According to LAK on r²SCAN geometries, an O atom (neighbours Ga at 1.83 Å (which has 4 O), In at 2.12 Å (5 O), In at 2.15 Å (5 O); 4.0 Å from the defect) at an O vacancy holding one H (charge +1; as H on metal; the missing O was bonded to 3 In; nearest metals In at 2.0 Å, In at 2.1 Å, In at 2.3 Å, Zn at 3.1 Å and In at 3.1 Å) in am-InGaZnO4 (remark: such values missed their lab check; a learned potential made the glass) has a ¹⁷O quadrupole coupling constant (C_Q) of 4.99 MHz and a η (EFG) of 0.61.